CsBaBiF6 in P21/m
functional: r2SCAN
magnetic moment per atom: 0.00 μB/atom